[rev-vdW-DF2] CHNH(a) → CH(a) + NH(a) on the copper (111) surface: C–N distance in the transition state, breaking bond = 2.08 Å, ν_imag of the transition state (magnitude, slab frozen) = 354 cm⁻¹, net Bader charge on the adsorbate in the activated complex = -1.01 e, zero-point energy contribution to the forward activation barrier = -0.08 eV
[rev-vdW-DF2] the reaction CH3NH2* → CH3* + NH2* on Al-terminated RuAl(100): C–N distance in the transition state, breaking bond = 2.28 Å, ν_imag of the transition state (magnitude, slab frozen) = 455 cm⁻¹, net Bader charge on the adsorbate in the activated complex = -0.74 e, zero-point energy contribution to the forward activation barrier = -0.20 eV
[rev-vdW-DF2] reaction CN* → C* + N* on Si-terminated ZrSi2(021) (axes c < a < b): C–N distance in the transition state, breaking bond = 1.95 Å, ν_imag of the transition state (magnitude, slab frozen) = 366 cm⁻¹, net Bader charge on the adsorbate in the activated complex = -3.17 e, zero-point energy contribution to the forward activation barrier = -0.06 eV
[rev-vdW-DF2] the reaction CNH2* → NH2* + C* on Si-terminated C54-TiSi2(111): C–N distance in the transition state, breaking bond = 1.96 Å, ν_imag of the transition state (magnitude, slab frozen) = 379 cm⁻¹, net Bader charge on the adsorbate in the activated complex = -2.29 e, zero-point energy contribution to the forward activation barrier = -0.07 eV
[rev-vdW-DF2] CH2NH* → CH2* + NH* step on the Si-terminated PtSi(011) surface, indexed with b < a < c: C–N distance in the transition state, breaking bond = 2.61 Å, ν_imag of the transition state (magnitude, slab frozen) = 234 cm⁻¹, net Bader charge on the adsorbate in the activated complex = -1.74 e, zero-point energy contribution to the forward activation barrier = -0.16 eV
[rev-vdW-DF2] CH3NH2* → CH3* + NH2* step on the Si-terminated IrSi(011) surface, indexed with b < a < c: C–N distance in the transition state, breaking bond = 2.30 Å, ν_imag of the transition state (magnitude, slab frozen) = 478 cm⁻¹, net Bader charge on the adsorbate in the activated complex = -0.40 e, zero-point energy contribution to the forward activation barrier = -0.17 eV
[rev-vdW-DF2] CH3N(CH3)CH2CHN(CH2)CH2* → CH2CHN(CH2)CH2* + N(CH3)2* on Si-terminated NiSi2(111): C–N distance in the transition state, breaking bond = 2.14 Å, ν_imag of the transition state (magnitude, slab frozen) = 378 cm⁻¹, net Bader charge on the adsorbate in the activated complex = -1.45 e, zero-point energy contribution to the forward activation barrier = -0.08 eV
[rev-vdW-DF2] the reaction CH3NCH* → CH3N* + CH* on N/Ti-terminated TiN(100): C–N distance in the transition state, breaking bond = 2.24 Å, ν_imag of the transition state (magnitude, slab frozen) = 118 cm⁻¹, net Bader charge on the adsorbate in the activated complex = -0.59 e, zero-point energy contribution to the forward activation barrier = -0.06 eV
[rev-vdW-DF2] surface reaction CH2NH_ads → CH2_ads + NH_ads at the Co/Si-terminated (100) surface of CoSi: C–N distance in the transition state, breaking bond = 2.16 Å, ν_imag of the transition state (magnitude, slab frozen) = 318 cm⁻¹, net Bader charge on the adsorbate in the activated complex = -1.23 e, zero-point energy contribution to the forward activation barrier = -0.13 eV
[rev-vdW-DF2] CNH* → NH* + C* on Al/Ir-terminated IrAl(110): C–N distance in the transition state, breaking bond = 1.88 Å, ν_imag of the transition state (magnitude, slab frozen) = 493 cm⁻¹, net Bader charge on the adsorbate in the activated complex = -1.42 e, zero-point energy contribution to the forward activation barrier = -0.03 eV
[rev-vdW-DF2] surface reaction CH3N(CH3)CCH_ads → N(CH3)2_ads + CHC_ads at the Al/Ni-terminated (110) surface of NiAl: C–N distance in the transition state, breaking bond = 2.40 Å, ν_imag of the transition state (magnitude, slab frozen) = 91 cm⁻¹, net Bader charge on the adsorbate in the activated complex = -1.81 e, zero-point energy contribution to the forward activation barrier = -0.12 eV
[rev-vdW-DF2] CHNH2(a) → NH2(a) + CH(a) on the ruthenium (10-15) surface: C–N distance in the transition state, breaking bond = 1.96 Å, ν_imag of the transition state (magnitude, slab frozen) = 439 cm⁻¹, net Bader charge on the adsorbate in the activated complex = -0.54 e, zero-point energy contribution to the forward activation barrier = -0.12 eV